PBE0-D3(BJ)/SMD//B3LYP-D4 predicts that the aqueous cleavage of the Si-N bond of SiF3-NHSiH3 (a cluster model of silicon nitride) by H3PO4 (4 further explicit waters, etchant at 1 mol/L, associative path) (remark: this method missed its lab check) has a ΔG for forming the fourth intermediate, an adduct, from the isolated reactants at 25 °C of -25.0 kJ/mol, a G(TS5, Si–N cleavage) − G(separated reactants) at 25 °C of 10.2 kJ/mol and a relative free energy of the product complex (PC) at 25 °C, with the sum of the isolated reactants set to zero of -43.1 kJ/mol.
r2SCAN-D4/SMD//B3LYP-D4 predicts that Si-N bond breaking by aqueous NH4⁺/HF2⁻ etchant in the Si nitride model cluster SiF3-NHSiH3 (extra explicit H2O: 3, etchant: 1 mol/L, preassociated, mechanism: associative) (remark: this method missed its lab check) has a ΔG for forming the fourth intermediate, an adduct, from the isolated reactants at 25 °C of -57.7 kJ/mol and a G(TS5, Si–N cleavage) − G(separated reactants) at 25 °C of -26.8 kJ/mol.
LC-ωPBE-D3(BJ)/SMD//B3LYP-D4 gives the aqueous cleavage of the Si-N bond of Si(NH2)2(OH)-NH2 (a cluster model of silicon nitride) by F⁻ (3 further explicit waters, etchant at 1 mol/L, associative path) (remark: this method missed its lab check) a ΔG for forming the fourth intermediate, an adduct, from the isolated reactants at 25 °C of 36.4 kJ/mol and a G(fifth intermediate, adduct) − G(separated reactants) at 25 °C of 36.5 kJ/mol.